DFT results

r2SCAN run on missing oxygen atom in a low-density amorphous InGaZnO4 network of 5.53 g/cm³, mean over O sites bonded to 1 In + 2 Ga + 1 Zn (remark: a learned potential made the glass; not checked against measurements) finished: relative energy with respect to the average oxygen site, charge +2 = -0.11 eV